At the an NMR calculation (GIPAW in r2SCAN-L) level, ordered Ba0.75Sr0.25O2 (Cmmm) (element: O) shows a maximum span of the ¹⁷O chemical shielding tensor of 204 ppm.